Computed values

At the r²SCAN shifted to the HSE06 gap level, Cs2BrClF8 [Immm, #71] shows an a-axis refractive index at 589 nm of 1.43, a refractive index n along [010] at λ = 589 nm of 1.79 and a refractive index for 589 nm light polarised parallel to the c-axis of 1.80.